Within PET-OMat-S (machine-learned potential), the point defect Cu_Y^{×} in Cu4PtY in No. 216 (24-atom host supercell, chemical potentials taken from the elemental phases) is found to have an E_f of 2.67 eV.
Within MACE-MPA-0 (machine-learned potential), a neutral Se vacancy (site 3 of 6) in HfTaSe3Te in Pm (24-atom cell, from the pure elements) (remark: doubtful: it includes the strain energy of another functional's geometry) is found to have an E_f of 2.61 eV.
The point defect V_P^{×} in InCuPI in No. 24 (32-atom host supercell, chemical potentials taken from the elemental phases) was studied in PBEsol, where its E_f equals 1.21 eV.
A neutral Se-on-Ge antisite in a sheet of GeSb2Se4 (28-atom cell, from the pure elements) was studied in rev-vdW-DF2, where its E_f equals 1.08 eV.